{"formula": "Si on Hf's site near the interface of HfO2/SiO2 on Si(001)", "case": "4.5 Å inside the amorphous HfO₂ layer from interface 3 (second SiO₂/HfO₂ boundary), 7 O neighbours bonded", "xc": "TASK", "remark": "one site in one model; shallow levels aren't counted; includes a wider rearrangement of the stack", "stable charge across the gap of Si [e]": 0.00}
{"formula": "O dangling bond (backed by one Si) with F in place of the O near the interface of SiO2 on Si(110)", "case": "5.8 Å deep in a-SiO₂, measured from interface 1", "xc": "r2SCAN", "remark": "one site in one model; shallow levels aren't counted", "stable charge across the gap of Si [e]": 0.00}